DFT results

Q: What does PBEsol+SOC give for tetragonal Pd2Ni2GeSi (No. 99)?
A: The mean density of states in a window of roughly ±0.2 eV centred on EF is 0.157 states/eV per atom.